Relaxed structures from a DFT study of an Al vacancy near the interface of pseudomorphic Al0.25Ga0.75N on GaN(0001)

They can include metastable forms and reference structures, such as a clean host or a free molecule. Learned potentials proposed many of the starting structures, and made any amorphous part.

A periodic cell (Al19Ga140N160, charge +2, net moment 1 μB), relaxed in r2SCAN:
319
Lattice="12.7344 0 0 0 11.0283 0 0 0 25.7721" pbc="T T T"
N 0.001 1.841 0.715
N 3.184 1.839 0.67
N 6.366 1.84 0.714
N 9.551 1.838 0.669
N 1.591 4.595 0.716
N 4.776 4.595 0.713
N 7.956 4.594 0.714
N 11.145 4.594 0.716
N 0.001 7.353 0.671
N 3.184 7.355 0.714
N 6.365 7.353 0.667
N 9.55 7.354 0.716
N 1.595 10.11 0.715
N 4.773 10.109 0.714
N 7.96 10.109 0.713
N 11.142 10.109 0.715
Ga 1.598 0.923 1.343
Ga 4.77 0.922 1.342
Ga 7.964 0.922 1.34
Ga 11.139 0.923 1.341
Ga 3.184 3.671 1.343
Ga 9.551 3.67 1.34
Ga 1.588 6.437 1.343
Ga 4.78 6.436 1.341
Ga 7.953 6.436 1.34
Ga 11.149 6.437 1.341
Ga 0.001 9.185 1.342
Ga 6.367 9.184 1.34
Ga 0.001 3.676 1.355
Ga 6.366 3.676 1.352
Ga 3.184 9.19 1.354
Ga 9.552 9.191 1.352
N 1.601 0.917 3.303
N 4.78 0.916 3.302
N 7.968 0.917 3.299
N 11.15 0.918 3.301
N 0.008 3.673 3.31
N 3.189 3.67 3.303
N 6.372 3.673 3.307
N 9.557 3.671 3.3
N 1.597 6.43 3.304
N 4.781 6.43 3.301
N 7.963 6.43 3.299
N 11.153 6.431 3.301
N 0.009 9.185 3.302
N 3.189 9.186 3.31
N 6.373 9.184 3.299
N 9.559 9.188 3.306
Ga 0.009 1.834 3.937
Ga 3.191 1.835 3.939
Ga 6.375 1.834 3.932
Ga 9.56 1.834 3.935
Ga 1.6 4.592 3.938
Ga 4.78 4.591 3.935
Ga 7.966 4.591 3.932
Ga 11.15 4.592 3.934
Ga 0.008 7.35 3.939
Ga 3.19 7.347 3.938
Ga 6.373 7.347 3.936
Ga 9.558 7.347 3.93
Ga 1.599 10.107 3.937
Ga 4.783 10.104 3.933
Ga 7.966 10.105 3.93
Ga 11.153 10.107 3.934
N 0.019 1.833 5.902
N 3.199 1.831 5.903
N 6.383 1.831 5.895
N 9.569 1.83 5.897
N 1.606 4.587 5.905
N 4.784 4.585 5.901
N 7.969 4.586 5.895
N 11.158 4.589 5.898
N 0.016 7.348 5.903
N 3.195 7.345 5.905
N 6.377 7.341 5.897
N 9.564 7.344 5.892
N 1.607 10.106 5.903
N 4.788 10.099 5.897
N 7.973 10.101 5.892
N 11.161 10.104 5.898
Ga 1.609 0.914 6.531
Ga 4.794 0.909 6.516
Ga 7.976 0.91 6.518
Ga 11.162 0.913 6.526
Ga 0.013 3.67 6.531
Ga 3.196 3.666 6.531
Ga 6.378 3.668 6.526
Ga 9.564 3.67 6.52
Ga 1.604 6.424 6.532
Ga 4.786 6.422 6.528
Ga 7.973 6.424 6.519
Ga 11.156 6.428 6.523
Ga 0.018 9.186 6.53
Ga 3.196 9.184 6.53
Ga 6.382 9.179 6.519
Ga 9.567 9.182 6.518
N 1.623 0.917 8.508
N 4.806 0.901 8.483
N 7.985 0.907 8.483
N 11.175 0.913 8.494
N 0.019 3.667 8.507
N 3.198 3.652 8.508
N 6.375 3.663 8.5
N 9.567 3.668 8.483
N 1.609 6.417 8.503
N 4.786 6.412 8.498
N 7.976 6.42 8.482
N 11.162 6.429 8.487
N 0.03 9.188 8.5
N 3.2 9.184 8.505
N 6.388 9.172 8.484
N 9.577 9.18 8.482
Ga 0.029 1.83 9.127
Ga 3.231 1.813 9.114
Ga 6.394 1.818 9.104
Ga 9.577 1.831 9.103
Ga 1.613 4.581 9.13
Ga 4.781 4.577 9.128
Ga 7.975 4.584 9.108
Ga 11.154 4.593 9.11
Ga 0.017 7.347 9.116
Ga 3.2 7.341 9.118
Ga 6.383 7.332 9.107
Ga 9.566 7.341 9.107
Ga 1.613 10.113 9.131
Ga 4.806 10.095 9.107
Ga 7.983 10.094 9.101
Ga 11.165 10.101 9.113
N 0.056 1.831 11.118
N 3.283 1.785 11.117
N 6.411 1.81 11.077
N 9.592 1.83 11.065
N 1.626 4.568 11.122
N 4.755 4.554 11.123
N 7.966 4.576 11.074
N 11.151 4.598 11.075
N 3.2 7.345 11.088
N 6.374 7.314 11.069
N 9.562 7.336 11.071
N 0.025 7.356 11.084
N 1.625 10.146 11.127
N 4.819 10.084 11.079
N 7.987 10.088 11.062
N 11.175 10.104 11.079
Ga 8.013 0.893 11.687
Ga 11.174 0.911 11.703
Ga 1.672 0.962 11.72
Ga 3.185 3.592 11.72
Ga 6.38 3.651 11.685
Ga 9.562 3.666 11.699
Ga 12.73 3.684 11.701
Ga 1.61 6.429 11.708
Ga 4.782 6.407 11.709
Ga 7.973 6.412 11.703
Ga 11.158 6.438 11.704
Ga 6.411 9.148 11.69
Ga 0.03 9.199 11.712
Ga 3.215 9.186 11.69
Ga 9.58 9.175 11.688
Ga 4.874 0.861 11.762
N 8.026 0.904 13.648
N 6.322 3.593 13.637
N 3.24 9.243 13.643
N 9.586 9.181 13.638
N 11.143 0.943 13.67
N 9.537 3.636 13.663
N 12.686 3.716 13.651
N 4.777 6.372 13.679
N 7.922 6.417 13.666
N 1.58 6.46 13.675
N 11.185 6.481 13.668
N 6.401 9.108 13.65
N 0.069 9.224 13.682
N 1.789 1.206 13.827
N 3.03 3.373 13.826
Ga 6.342 1.719 14.202
Ga 4.868 10.175 14.206
Al 9.552 1.838 14.268
Ga 12.666 1.925 14.327
Ga 4.78 4.514 14.322
Ga 1.486 4.637 14.327
Ga 7.935 4.56 14.281
Ga 11.093 4.635 14.292
Al 6.361 7.311 14.267
Ga 9.543 7.347 14.283
Al 0.01 7.39 14.274
Ga 3.204 7.366 14.292
Ga 1.676 10.14 14.326
Ga 7.99 10.079 14.268
Ga 11.16 10.116 14.293
N 2.789 2.072 14.432
N 3.012 1.942 15.839
N 9.523 1.848 16.156
N 6.327 1.871 16.167
N 4.777 4.577 16.241
N 7.896 4.574 16.228
N 11.138 4.599 16.24
N 3.173 7.41 16.235
N 6.346 7.353 16.154
N 9.53 7.394 16.234
N 12.719 7.379 16.16
N 1.617 10.119 16.245
N 4.731 10.121 16.17
N 7.979 10.093 16.221
N 11.098 10.104 16.24
N 12.679 1.91 16.252
N 1.506 4.619 16.251
Ga 1.509 0.932 16.818
Ga 4.787 0.91 16.776
Ga 7.947 0.918 16.828
Ga 3.132 3.746 16.818
Al 6.346 3.671 16.829
Ga 7.937 6.438 16.845
Al 3.182 9.21 16.832
Ga 6.364 9.186 16.827
Al 9.537 9.193 16.843
Ga 11.088 0.927 16.863
Ga 9.522 3.679 16.852
Al 12.684 3.71 16.872
Ga 1.563 6.485 16.863
Ga 4.768 6.455 16.851
Ga 11.128 6.457 16.855
Ga 12.711 9.198 16.857
N 1.612 0.964 18.749
N 4.695 0.964 18.715
N 3.156 3.637 18.748
N 6.346 3.678 18.709
N 12.708 3.694 18.741
N 3.173 9.204 18.711
N 9.534 9.2 18.727
N 7.963 0.948 18.776
N 11.087 0.948 18.803
N 9.529 3.648 18.797
N 1.545 6.469 18.802
N 4.79 6.457 18.792
N 7.907 6.46 18.792
N 11.161 6.468 18.801
N 6.344 9.165 18.775
N 12.723 9.169 18.798
Al 9.525 1.849 19.41
Al 3.158 1.853 19.393
Ga 6.343 1.855 19.392
Ga 12.709 1.862 19.412
Ga 1.562 4.607 19.411
Ga 4.765 4.595 19.398
Ga 7.932 4.6 19.41
Ga 11.12 4.61 19.424
Ga 3.172 7.373 19.414
Al 6.351 7.362 19.404
Ga 9.532 7.369 19.415
Al 12.718 7.367 19.418
Ga 1.588 10.12 19.401
Ga 4.751 10.12 19.392
Ga 7.947 10.114 19.405
Ga 11.118 10.114 19.419
N 3.17 1.847 21.27
N 9.533 1.845 21.291
N 6.346 1.88 21.34
N 4.79 4.58 21.345
N 6.353 7.362 21.285
N 12.723 7.362 21.297
N 1.615 10.105 21.348
N 4.73 10.107 21.34
N 12.724 1.882 21.356
N 1.55 4.584 21.355
N 7.908 4.582 21.358
N 11.16 4.585 21.368
N 3.173 7.402 21.359
N 9.537 7.397 21.363
N 7.978 10.098 21.354
N 11.098 10.097 21.364
Ga 1.587 0.932 21.975
Ga 4.753 0.932 21.972
Ga 7.949 0.929 21.971
Ga 11.121 0.93 21.976
Ga 3.171 3.675 21.974
Al 6.351 3.681 21.967
Ga 9.534 3.675 21.978
Al 12.722 3.684 21.974
Ga 1.575 6.447 21.977
Ga 4.771 6.444 21.971
Ga 7.938 6.444 21.975
Ga 11.136 6.447 21.982
Al 3.174 9.203 21.968
Ga 6.354 9.192 21.97
Al 9.537 9.197 21.976
Ga 12.725 9.193 21.976
N 1.621 0.945 23.923
N 4.732 0.944 23.921
N 7.984 0.944 23.922
N 11.101 0.945 23.926
N 3.176 3.639 23.922
N 9.542 3.64 23.928
N 6.358 3.678 23.856
N 12.729 3.681 23.862
N 1.552 6.457 23.926
N 4.803 6.456 23.921
N 7.916 6.457 23.925
N 11.171 6.459 23.931
N 3.178 9.197 23.857
N 6.358 9.155 23.921
N 9.543 9.195 23.864
N 12.73 9.156 23.926
Al 3.178 1.842 24.545
Ga 6.36 1.847 24.535
Al 9.544 1.842 24.543
Ga 12.728 1.848 24.536
Ga 1.582 4.597 24.537
Ga 4.773 4.596 24.535
Ga 7.946 4.596 24.534
Ga 11.14 4.597 24.537
Ga 3.179 7.362 24.534
Al 6.36 7.356 24.541
Ga 9.544 7.361 24.537
Al 12.73 7.357 24.545
Ga 1.592 10.112 24.536
Ga 4.765 10.111 24.535
Ga 7.955 10.111 24.534
Ga 11.133 10.111 24.536

A periodic cell (Al19Ga140N160, charge +2, net moment 1 μB), relaxed in r2SCAN:
319
Lattice="12.7344 0 0 0 11.0283 0 0 0 25.7721" pbc="T T T"
N -0.001 1.84 0.714
N 3.181 1.839 0.67
N 6.364 1.841 0.715
N 9.549 1.838 0.669
N 1.589 4.595 0.714
N 4.774 4.595 0.716
N 7.955 4.594 0.716
N 11.144 4.594 0.714
N 0 7.353 0.667
N 3.182 7.355 0.714
N 6.364 7.353 0.671
N 9.549 7.354 0.716
N 1.592 10.109 0.714
N 4.77 10.11 0.715
N 7.957 10.109 0.715
N 11.14 10.109 0.713
Ga 1.595 0.922 1.342
Ga 4.767 0.922 1.343
Ga 7.961 0.923 1.341
Ga 11.135 0.922 1.34
Ga 3.181 3.671 1.343
Ga 9.548 3.67 1.34
Ga 1.585 6.436 1.341
Ga 4.777 6.437 1.343
Ga 7.95 6.436 1.341
Ga 11.146 6.436 1.34
Ga 6.363 9.185 1.342
Ga 12.732 9.184 1.34
Ga 6.364 3.676 1.355
Ga 12.733 3.676 1.352
Ga 3.181 9.19 1.354
Ga 9.547 9.191 1.352
N 1.585 0.916 3.302
N 4.764 0.917 3.303
N 7.949 0.917 3.301
N 11.131 0.917 3.299
N 3.176 3.67 3.303
N 6.357 3.673 3.31
N 9.541 3.671 3.3
N 12.727 3.673 3.307
N 1.583 6.43 3.301
N 4.768 6.43 3.304
N 7.946 6.431 3.301
N 11.136 6.43 3.299
N 3.175 9.186 3.31
N 6.356 9.185 3.302
N 9.54 9.188 3.306
N 12.726 9.184 3.299
Ga 3.174 1.834 3.938
Ga 6.356 1.834 3.937
Ga 9.539 1.834 3.935
Ga 12.724 1.834 3.932
Ga 1.585 4.591 3.935
Ga 4.765 4.592 3.938
Ga 7.949 4.592 3.934
Ga 11.134 4.591 3.932
Ga 3.175 7.347 3.938
Ga 6.357 7.349 3.939
Ga 9.541 7.347 3.93
Ga 12.726 7.347 3.936
Ga 1.582 10.104 3.933
Ga 4.766 10.107 3.937
Ga 7.947 10.107 3.934
Ga 11.133 10.105 3.93
N 3.166 1.831 5.903
N 6.346 1.833 5.902
N 9.531 1.83 5.897
N 12.717 1.831 5.895
N 1.581 4.585 5.901
N 4.759 4.587 5.905
N 7.942 4.589 5.898
N 11.13 4.586 5.895
N 3.17 7.345 5.905
N 6.349 7.348 5.903
N 9.536 7.344 5.892
N 12.723 7.341 5.897
N 1.577 10.099 5.897
N 4.758 10.106 5.902
N 7.939 10.104 5.898
N 11.127 10.101 5.892
Ga 1.571 0.909 6.516
Ga 4.756 0.914 6.531
Ga 7.937 0.913 6.526
Ga 11.123 0.91 6.518
Ga 3.169 3.666 6.531
Ga 6.351 3.67 6.531
Ga 9.536 3.67 6.52
Ga 12.722 3.668 6.526
Ga 1.579 6.422 6.528
Ga 4.761 6.424 6.532
Ga 7.943 6.428 6.523
Ga 11.127 6.424 6.519
Ga 3.169 9.184 6.53
Ga 6.347 9.186 6.53
Ga 9.532 9.182 6.518
Ga 12.717 9.179 6.519
N 1.559 0.901 8.483
N 4.741 0.917 8.508
N 7.924 0.913 8.494
N 11.114 0.907 8.482
N 3.167 3.652 8.508
N 6.346 3.667 8.507
N 9.532 3.668 8.483
N 12.724 3.663 8.5
N 1.579 6.411 8.498
N 4.756 6.417 8.503
N 7.937 6.429 8.487
N 11.123 6.42 8.482
N 3.165 9.184 8.505
N 6.335 9.188 8.5
N 9.522 9.18 8.482
N 12.711 9.171 8.484
Ga 3.135 1.812 9.114
Ga 6.336 1.83 9.127
Ga 9.522 1.83 9.103
Ga 12.705 1.818 9.104
Ga 1.584 4.576 9.128
Ga 4.753 4.581 9.129
Ga 7.946 4.593 9.11
Ga 11.125 4.584 9.108
Ga 3.165 7.341 9.118
Ga 6.348 7.347 9.116
Ga 9.533 7.341 9.107
Ga 12.716 7.331 9.107
Ga 1.559 10.095 9.106
Ga 4.752 10.113 9.131
Ga 7.934 10.101 9.113
Ga 11.117 10.094 9.101
N 3.082 1.785 11.117
N 6.309 1.831 11.118
N 9.508 1.83 11.065
N 12.689 1.81 11.077
N 1.611 4.554 11.124
N 4.739 4.568 11.122
N 7.949 4.598 11.075
N 11.134 4.575 11.074
N 3.166 7.345 11.087
N 9.538 7.336 11.071
N 12.726 7.313 11.069
N 6.34 7.356 11.084
N 1.546 10.084 11.079
N 4.741 10.146 11.127
N 7.925 10.104 11.079
N 11.113 10.087 11.062
Ga 7.925 0.911 11.703
Ga 11.086 0.893 11.687
Ga 4.693 0.962 11.721
Ga 3.181 3.592 11.72
Ga 6.369 3.684 11.701
Ga 9.538 3.666 11.699
Ga 12.72 3.65 11.685
Ga 1.583 6.407 11.709
Ga 4.755 6.429 11.707
Ga 7.942 6.438 11.704
Ga 11.127 6.412 11.703
Ga 12.688 9.147 11.69
Ga 3.15 9.187 11.69
Ga 6.335 9.199 11.712
Ga 9.52 9.175 11.688
Ga 1.491 0.861 11.763
N 11.073 0.904 13.648
N 0.043 3.592 13.637
N 3.124 9.244 13.643
N 9.513 9.181 13.638
N 7.957 0.944 13.67
N 9.563 3.636 13.663
N 6.413 3.717 13.651
N 1.588 6.372 13.679
N 11.177 6.416 13.666
N 4.785 6.461 13.675
N 7.914 6.481 13.668
N 12.698 9.107 13.651
N 6.295 9.224 13.682
N 4.576 1.207 13.827
N 3.336 3.373 13.826
Ga 0.022 1.719 14.202
Ga 1.497 10.175 14.206
Al 9.548 1.838 14.268
Ga 6.434 1.926 14.327
Ga 1.585 4.513 14.322
Ga 4.879 4.638 14.327
Ga 8.006 4.635 14.292
Ga 11.163 4.56 14.281
Al 0.004 7.31 14.267
Ga 9.556 7.347 14.283
Ga 3.16 7.366 14.292
Al 6.355 7.39 14.274
Ga 4.689 10.14 14.326
Ga 7.939 10.116 14.293
Ga 11.11 10.079 14.268
N 3.579 2.074 14.432
N 3.354 1.943 15.838
N 9.577 1.848 16.156
N 0.037 1.87 16.167
N 1.588 4.576 16.241
N 7.961 4.599 16.24
N 11.203 4.574 16.228
N 0.019 7.353 16.154
N 3.192 7.41 16.235
N 6.381 7.379 16.16
N 9.569 7.394 16.234
N 1.634 10.121 16.17
N 4.748 10.119 16.245
N 8.001 10.105 16.24
N 11.12 10.092 16.221
N 6.42 1.91 16.252
N 4.859 4.62 16.251
Ga 1.577 0.91 16.776
Ga 4.856 0.932 16.818
Ga 11.152 0.918 16.828
Al 0.018 3.671 16.829
Ga 3.233 3.746 16.818
Ga 11.162 6.437 16.846
Ga 0 9.185 16.827
Al 3.183 9.21 16.832
Al 9.562 9.193 16.843
Ga 8.011 0.928 16.863
Al 6.415 3.71 16.871
Ga 9.577 3.679 16.852
Ga 1.597 6.455 16.851
Ga 4.802 6.485 16.863
Ga 7.971 6.457 16.855
Ga 6.388 9.198 16.857
N 1.67 0.964 18.715
N 4.752 0.963 18.749
N 3.209 3.637 18.748
N 0.018 3.678 18.709
N 6.391 3.694 18.741
N 3.191 9.204 18.711
N 9.564 9.2 18.727
N 8.012 0.948 18.803
N 11.136 0.948 18.777
N 9.57 3.648 18.798
N 1.575 6.457 18.792
N 4.82 6.469 18.801
N 7.938 6.468 18.801
N 11.192 6.46 18.792
N 0.021 9.165 18.775
N 6.376 9.169 18.798
Al 9.574 1.849 19.41
Ga 0.022 1.855 19.392
Al 3.207 1.853 19.392
Ga 6.39 1.862 19.412
Ga 1.6 4.595 19.398
Ga 4.803 4.607 19.411
Ga 7.979 4.609 19.424
Ga 11.167 4.6 19.41
Al 0.014 7.362 19.404
Ga 3.193 7.373 19.414
Al 6.382 7.367 19.418
Ga 9.567 7.369 19.415
Ga 1.613 10.12 19.392
Ga 4.777 10.12 19.401
Ga 7.981 10.114 19.419
Ga 11.152 10.114 19.405
N 3.195 1.847 21.27
N 9.566 1.845 21.291
N 0.019 1.879 21.34
N 1.574 4.58 21.345
N 0.012 7.362 21.285
N 6.376 7.362 21.297
N 1.634 10.107 21.34
N 4.75 10.105 21.348
N 6.375 1.882 21.356
N 4.815 4.584 21.355
N 7.939 4.585 21.368
N 11.191 4.582 21.358
N 3.192 7.402 21.359
N 9.563 7.397 21.363
N 8.002 10.098 21.364
N 11.121 10.098 21.354
Ga 1.612 0.932 21.972
Ga 4.777 0.932 21.975
Ga 7.978 0.93 21.976
Ga 11.15 0.929 21.971
Al 0.014 3.681 21.967
Ga 3.194 3.674 21.974
Al 6.377 3.684 21.974
Ga 9.565 3.675 21.978
Ga 1.594 6.444 21.971
Ga 4.79 6.447 21.977
Ga 7.963 6.447 21.982
Ga 11.161 6.444 21.975
Ga 0.011 9.191 21.97
Al 3.191 9.203 21.968
Ga 6.374 9.193 21.976
Al 9.562 9.197 21.976
N 1.633 0.944 23.921
N 4.744 0.945 23.923
N 7.998 0.945 23.926
N 11.115 0.944 23.922
N 3.188 3.639 23.923
N 9.556 3.64 23.928
N 0.007 3.678 23.856
N 6.37 3.681 23.862
N 1.562 6.455 23.921
N 4.813 6.457 23.926
N 7.928 6.459 23.93
N 11.183 6.457 23.925
N 0.007 9.155 23.921
N 3.187 9.197 23.857
N 6.369 9.156 23.926
N 9.556 9.195 23.864
Ga 0.005 1.847 24.535
Al 3.187 1.842 24.545
Ga 6.371 1.847 24.536
Al 9.556 1.842 24.543
Ga 1.592 4.596 24.535
Ga 4.783 4.597 24.537
Ga 7.959 4.597 24.537
Ga 11.153 4.596 24.534
Al 0.005 7.356 24.541
Ga 3.186 7.362 24.534
Al 6.37 7.357 24.545
Ga 9.556 7.361 24.537
Ga 1.6 10.111 24.535
Ga 4.773 10.112 24.536
Ga 7.966 10.111 24.536
Ga 11.144 10.111 24.534

A periodic cell (Al19Ga140N160, charge +3), relaxed in r2SCAN:
319
Lattice="12.7344 0 0 0 11.0283 0 0 0 25.7721" pbc="T T T"
N 3.182 1.84 0.676
N 6.364 1.841 0.722
N 9.547 1.84 0.674
N 12.733 1.841 0.718
N 1.589 4.596 0.718
N 4.774 4.596 0.721
N 7.954 4.596 0.72
N 11.142 4.596 0.718
N 3.181 7.357 0.72
N 6.364 7.355 0.675
N 9.548 7.356 0.719
N 12.732 7.354 0.672
N 1.591 10.111 0.72
N 4.771 10.112 0.722
N 7.957 10.111 0.722
N 11.139 10.11 0.718
Ga 1.594 0.924 1.346
Ga 4.767 0.924 1.349
Ga 7.962 0.925 1.347
Ga 11.135 0.924 1.343
Ga 3.18 3.672 1.347
Ga 9.549 3.672 1.344
Ga 1.583 6.439 1.343
Ga 4.778 6.439 1.344
Ga 7.952 6.439 1.344
Ga 11.146 6.438 1.344
Ga 6.364 9.187 1.348
Ga 12.731 9.186 1.343
Ga 6.365 3.678 1.359
Ga 12.731 3.678 1.354
Ga 3.181 9.193 1.358
Ga 9.549 9.192 1.356
N 1.592 0.923 3.302
N 4.772 0.922 3.307
N 7.958 0.923 3.304
N 11.139 0.922 3.297
N 3.181 3.675 3.302
N 6.365 3.677 3.311
N 9.55 3.676 3.298
N 12.732 3.679 3.304
N 1.587 6.437 3.297
N 4.775 6.436 3.299
N 7.955 6.437 3.299
N 11.143 6.436 3.298
N 3.183 9.193 3.31
N 6.364 9.191 3.304
N 9.549 9.192 3.306
N 12.732 9.19 3.297
Ga 3.181 1.84 3.936
Ga 6.365 1.839 3.934
Ga 9.551 1.841 3.931
Ga 12.731 1.841 3.926
Ga 1.588 4.599 3.927
Ga 4.772 4.599 3.927
Ga 7.96 4.598 3.927
Ga 11.141 4.598 3.928
Ga 3.181 7.351 3.928
Ga 6.366 7.352 3.931
Ga 9.55 7.353 3.928
Ga 12.732 7.354 3.932
Ga 1.587 10.111 3.927
Ga 4.774 10.112 3.934
Ga 7.959 10.111 3.927
Ga 11.142 10.112 3.928
N 3.183 1.84 5.903
N 6.365 1.839 5.905
N 9.553 1.841 5.89
N 12.731 1.841 5.886
N 1.588 4.598 5.886
N 4.774 4.6 5.888
N 7.961 4.598 5.888
N 11.142 4.597 5.888
N 3.181 7.351 5.889
N 6.367 7.352 5.891
N 9.551 7.354 5.888
N 12.733 7.354 5.89
N 1.588 10.11 5.887
N 4.774 10.112 5.905
N 7.96 10.11 5.889
N 11.143 10.112 5.888
Ga 1.581 0.918 6.504
Ga 4.772 0.922 6.516
Ga 7.967 0.918 6.503
Ga 11.144 0.92 6.513
Ga 3.179 3.688 6.503
Ga 6.367 3.688 6.503
Ga 9.553 3.679 6.512
Ga 12.732 3.678 6.513
Ga 1.587 6.434 6.513
Ga 4.772 6.437 6.512
Ga 7.962 6.436 6.511
Ga 11.142 6.434 6.513
Ga 3.173 9.186 6.505
Ga 6.373 9.187 6.503
Ga 9.555 9.191 6.511
Ga 12.731 9.191 6.514
N 1.579 0.916 8.469
N 4.772 0.922 8.529
N 7.971 0.917 8.476
N 11.145 0.919 8.477
N -0.001 3.676 8.479
N 3.179 3.692 8.469
N 6.369 3.692 8.477
N 9.553 3.678 8.477
N 1.587 6.434 8.477
N 4.773 6.435 8.479
N 7.963 6.436 8.477
N 11.143 6.435 8.476
N -0.001 9.193 8.477
N 3.171 9.183 8.479
N 6.377 9.184 8.476
N 9.553 9.193 8.479
Ga 6.404 1.861 9.041
Ga 4.774 10.068 9.042
Ga 9.565 1.844 9.095
Ga 12.729 1.841 9.107
Ga 3.136 1.867 9.05
Ga 1.584 4.601 9.105
Ga 4.768 4.601 9.101
Ga 7.971 4.604 9.094
Ga 11.144 4.6 9.1
Ga 3.176 7.341 9.099
Ga 6.37 7.342 9.093
Ga 9.557 7.354 9.097
Ga 12.732 7.355 9.098
Ga 1.581 10.113 9.104
Ga 7.968 10.107 9.092
Ga 11.146 10.112 9.101
N 0.01 1.838 11.07
N 6.387 1.848 11.073
N 9.556 1.841 11.063
N 3.161 1.855 11.055
N 1.595 4.591 11.067
N 4.769 4.595 11.068
N 7.964 4.598 11.066
N 11.14 4.599 11.066
N 3.182 7.347 11.071
N -0.001 7.355 11.061
N 6.367 7.351 11.063
N 9.553 7.355 11.064
N 1.591 10.119 11.07
N 4.777 10.09 11.074
N 7.959 10.112 11.069
N 11.147 10.114 11.068
Ga 4.762 0.928 11.24
Ga 1.596 0.924 11.741
Ga 7.983 0.914 11.668
Ga 11.155 0.921 11.691
Ga -0.001 3.677 11.683
Ga 3.178 3.677 11.739
Ga 6.364 3.703 11.66
Ga 9.558 3.679 11.688
Ga 1.58 6.426 11.69
Ga 4.773 6.433 11.692
Ga 7.968 6.438 11.677
Ga 11.146 6.435 11.691
Ga 3.158 9.181 11.662
Ga 6.385 9.18 11.668
Ga 9.563 9.189 11.68
Ga 12.733 9.188 11.695
N 6.362 3.705 13.63
N 12.72 3.68 13.642
N 3.159 9.183 13.632
N 9.547 9.198 13.639
N 1.541 0.89 13.666
N 8 0.929 13.654
N 11.112 0.935 13.66
N 9.544 3.641 13.663
N 3.177 3.751 13.656
N 1.536 6.454 13.66
N 4.815 6.47 13.668
N 7.943 6.46 13.651
N 11.165 6.451 13.661
N 12.724 9.144 13.665
N 6.387 9.155 13.656
Ga 0.01 1.849 14.263
Al 9.603 1.849 14.259
Ga 1.578 4.581 14.26
Ga 4.747 4.602 14.273
Ga 8 4.641 14.279
Ga 11.144 4.603 14.276
Ga 3.149 7.295 14.272
Al 6.393 7.313 14.26
Ga 9.566 7.363 14.277
Al 12.718 7.351 14.259
Ga 1.563 10.121 14.275
Ga 7.983 10.103 14.295
Ga 11.148 10.113 14.271
Ga 6.676 2.033 14.371
Ga 4.763 9.742 14.372
N 3.301 1.743 14.708
N 3.14 1.836 15.883
N 9.541 1.847 16.153
N 6.371 1.885 16.23
N 12.717 1.886 16.235
N 1.541 4.585 16.233
N 4.808 4.587 16.238
N 7.918 4.577 16.231
N 11.165 4.578 16.236
N 3.178 7.394 16.232
N 6.371 7.355 16.154
N 9.546 7.39 16.235
N 12.72 7.35 16.159
N 1.615 10.083 16.239
N 4.742 10.078 16.232
N 7.989 10.096 16.242
N 11.106 10.097 16.234
Ga 1.402 0.824 16.901
Ga 4.941 0.822 16.9
Ga 8.019 0.905 16.884
Ga 11.11 0.919 16.854
Al 6.364 3.716 16.877
Ga 9.551 3.68 16.858
Al 12.715 3.685 16.855
Ga 3.167 3.891 16.903
Ga 7.965 6.437 16.86
Ga 11.137 6.433 16.855
Ga 1.559 6.463 16.855
Ga 4.787 6.47 16.858
Ga 6.419 9.148 16.884
Al 3.146 9.176 16.875
Al 9.56 9.183 16.851
Ga 12.7 9.16 16.855
N 6.363 3.678 18.74
N 12.726 3.68 18.735
N 3.18 9.191 18.739
N 9.545 9.194 18.732
N 1.624 0.943 18.784
N 4.735 0.941 18.77
N 7.985 0.941 18.808
N 11.104 0.942 18.799
N 3.179 3.635 18.784
N 9.544 3.64 18.801
N 1.555 6.454 18.799
N 4.804 6.454 18.8
N 7.92 6.455 18.802
N 11.17 6.456 18.801
N 6.362 9.155 18.808
N 12.73 9.156 18.8
Al 3.174 1.842 19.411
Al 9.552 1.847 19.43
Ga 6.379 1.862 19.443
Ga 12.713 1.861 19.435
Ga 1.559 4.6 19.436
Ga 4.79 4.601 19.44
Ga 7.959 4.6 19.433
Ga 11.138 4.6 19.428
Al 6.367 7.348 19.431
Ga 3.177 7.352 19.434
Ga 9.549 7.363 19.428
Al 12.725 7.354 19.424
Ga 1.589 10.092 19.438
Ga 4.761 10.086 19.443
Ga 7.97 10.104 19.44
Ga 11.13 10.108 19.428
N 3.182 1.839 21.28
N 9.546 1.84 21.302
N 6.362 7.355 21.303
N 12.732 7.354 21.299
N 6.36 1.877 21.369
N 12.733 1.877 21.368
N 1.557 4.577 21.368
N 4.802 4.578 21.37
N 7.921 4.578 21.371
N 11.171 4.578 21.369
N 3.18 7.393 21.371
N 9.546 7.393 21.369
N 1.621 10.095 21.369
N 4.738 10.096 21.369
N 7.987 10.093 21.374
N 11.106 10.093 21.369
Ga 1.596 0.927 21.991
Ga 4.762 0.927 21.996
Ga 7.965 0.924 21.996
Ga 11.131 0.923 21.993
Ga 3.179 3.668 21.992
Al 6.364 3.681 21.993
Ga 9.548 3.671 21.993
Al 12.728 3.679 21.99
Ga 1.579 6.441 21.993
Ga 4.778 6.442 21.996
Ga 7.95 6.44 21.994
Ga 11.145 6.44 21.99
Al 3.178 9.192 21.993
Ga 6.366 9.183 21.997
Al 9.549 9.191 21.991
Ga 12.727 9.183 21.992
N 1.625 0.942 23.931
N 4.736 0.942 23.933
N 7.989 0.942 23.936
N 11.105 0.942 23.934
N 3.18 3.636 23.931
N 9.547 3.639 23.935
N 6.363 3.677 23.872
N 12.731 3.678 23.87
N 1.554 6.455 23.934
N 4.806 6.455 23.936
N 7.92 6.456 23.935
N 11.174 6.456 23.933
N 3.181 9.193 23.872
N 6.362 9.153 23.936
N 9.547 9.193 23.872
N 12.732 9.153 23.933
Ga 12.731 1.846 24.546
Ga 1.584 4.594 24.546
Ga 4.776 4.594 24.549
Ga 7.952 4.595 24.548
Ga 11.143 4.596 24.546
Ga 3.18 7.359 24.548
Ga 9.548 7.359 24.547
Ga 1.593 10.11 24.547
Ga 7.96 10.109 24.549
Ga 11.135 10.109 24.547
Al 3.18 1.84 24.557
Ga 6.364 1.845 24.55
Al 9.548 1.841 24.555
Al 6.364 7.354 24.556
Al 12.731 7.354 24.553
Ga 4.767 10.109 24.55
